DFT (PBEsol) run on NiCo₂Ge (P4/mmm) (remark: doubtful: it relaxed to a cell whose proportions differ from the given one's by over 8%) finished: vL (polycrystal) = 6.053 km/s, transverse elastic wave velocity in the polycrystal = 3.182 km/s, θD from the mean sound velocity = 478.1 K
r2SCAN meta-GGA run on CuCo3Al2 (P4/mmm) (remark: doubtful: it relaxed to a cell whose proportions differ from the given one's by over 8%) finished: vL (polycrystal) = 6.435 km/s, transverse elastic wave velocity in the polycrystal = 3.689 km/s, θD from the mean sound velocity = 537.9 K
PET-OMat-S (machine-learned potential) run on Ir₃Fe (Pm3̄m) finished: vL (polycrystal) = 4.383 km/s, transverse elastic wave velocity in the polycrystal = 2.913 km/s, θD from the mean sound velocity = 394.3 K
r2SCAN meta-GGA run on VRuCoGa (P4mm) finished: vL (polycrystal) = 6.160 km/s, transverse elastic wave velocity in the polycrystal = 3.335 km/s, θD from the mean sound velocity = 475.2 K
SevenNet-0 (machine-learned potential) run on RuGdNaH₆ (F4̄3m) finished: vL (polycrystal) = 4.444 km/s, transverse elastic wave velocity in the polycrystal = 2.304 km/s, θD from the mean sound velocity = 358.0 K
SevenNet-0 (machine-learned potential) run on GaYF₆ (Fm3̄m) finished: vL (polycrystal) = 6.582 km/s, transverse elastic wave velocity in the polycrystal = 3.346 km/s, θD from the mean sound velocity = 432.0 K
MACE-MPA-0 (machine-learned potential) run on Rh₂₁B₆Sn₂ (Fm3̄m) finished: vL (polycrystal) = 5.570 km/s, transverse elastic wave velocity in the polycrystal = 2.555 km/s, θD from the mean sound velocity = 366.8 K
r2SCAN meta-GGA run on AlFeGe (I4mm) finished: vL (polycrystal) = 6.428 km/s, transverse elastic wave velocity in the polycrystal = 3.694 km/s, θD from the mean sound velocity = 520.1 K
r2SCAN meta-GGA run on Ni5Cu3 (Cmmm) finished: vL (polycrystal) = 5.685 km/s, transverse elastic wave velocity in the polycrystal = 2.898 km/s, θD from the mean sound velocity = 437.2 K
r2SCAN meta-GGA run on InSr (Cmcm) finished: vL (polycrystal) = 3.373 km/s, transverse elastic wave velocity in the polycrystal = 1.996 km/s, θD from the mean sound velocity = 200.8 K
PET-OMat-S (machine-learned potential) run on Ag₃Cu (Pm3̄m) finished: vL (polycrystal) = 3.625 km/s, transverse elastic wave velocity in the polycrystal = 1.602 km/s, θD from the mean sound velocity = 212.0 K
vdW-DF3-opt2 run on PbZnNaSb (F4̄3m) finished: vL (polycrystal) = 2.552 km/s, transverse elastic wave velocity in the polycrystal = 0.936 km/s, θD from the mean sound velocity = 105.8 K
MACE-MPA-0 (machine-learned potential) run on antiperovskite Cu₄N (Pm3̄m) finished: vL (polycrystal) = 5.130 km/s, transverse elastic wave velocity in the polycrystal = 2.435 km/s, θD from the mean sound velocity = 361.8 K
MACE-MPA-0 (machine-learned potential) run on Al₄MgLa (F4̄3m) (remark: doubtful: the cell is unstable against strain in DFT) finished: vL (polycrystal) = 4.789 km/s, transverse elastic wave velocity in the polycrystal = 2.217 km/s, θD from the mean sound velocity = 269.9 K
DFT (PBEsol) run on PbBaGe₂O₆ (Fm3̄m) finished: vL (polycrystal) = 6.211 km/s, transverse elastic wave velocity in the polycrystal = 3.701 km/s, θD from the mean sound velocity = 537.4 K
PET-OMat-S (machine-learned potential) run on AlY₃N (Pm3̄m) finished: vL (polycrystal) = 6.115 km/s, transverse elastic wave velocity in the polycrystal = 3.814 km/s, θD from the mean sound velocity = 448.2 K